Simulation summary

Crystal	System	Theory	Remark	Result
reconstructed, initially clean β-Si₃N₄(0001) surface with 5.3 adsorbed H atoms per nm²	reaction H(g) → H(surface), 1.50 nm² cell	RPBE//r2SCAN+rVV10	not checked against measurements; a rebuilt layer, which a real surface needn't reach; its edge-sharing tetrahedra may be unusually reactive	mean energy of reaction for building up this coverage from zero -3.41 eV
initially bare Si-Co-Si-trilayer-terminated CoSi₂(111) after adsorption of 0.9 Br per nm²	reaction 1/2 Br2(g) → Br(surface), 1.10 nm² cell	rev-vdW-DF2//r2SCAN+rVV10	not checked against measurements	mean energy of reaction for building up this coverage from zero -1.63 eV
initially clean GaAs(110) after adsorption of 11.8 Br atoms per nm²	reaction Br(g) → Br(surface), 1.35 nm² cell	rev-vdW-DF2//r2SCAN+rVV10	r2SCAN+rVV10 missed its lab check on metals; a rebuilt layer, which a real surface needn't reach	mean energy of reaction for building up this coverage from zero -2.52 eV
O-covered Au(111) at a coverage of 13.7 O atoms/nm², starting from the clean surface	reaction 1/2 O2(g) → O(surface), 0.87 nm² cell	rev-vdW-DF2//r2SCAN+rVV10	r2SCAN+rVV10 missed its lab check; a rebuilt layer, which a real surface needn't reach	mean energy of reaction for building up this coverage from zero -0.12 eV; mean ΔE_rxn from 10.3 nm⁻² up to this coverage 0.02 eV